Crystal & System & Theory & Remark & Reaction energy with each species adsorbed separately [eV] \\
\hline
loss of one N(CH$_{3}$)$_{2}$ ligand from Al(N(CH$_{3}$)$_{2}$)2(acac)* to form Al(N(CH$_{3}$)$_{2}$)(acac)* and N(CH$_{3}$)$_{2}$* on the Al/Ir termination of IrAl(110) & acac: acetylacetonate & optB88-vdW//rev-vdW-DF2 & this method puts whole depositions too far uphill & -0.44 \\